formula	symmetry	case	functional	average volume per atom [Å^3/atom]
ZrReS4	P-6m2	external pressure of 2 GPa	rev-vdW-DF2	19